Simulation summary

At the GGA-PBEsol level, monoclinic Hg8S6TeSe [Cm, no. 8] shows an alloy formation enthalpy from the Pm parent compounds Hg4S3Te and Hg4S3Se of 0.668 meV atom⁻¹.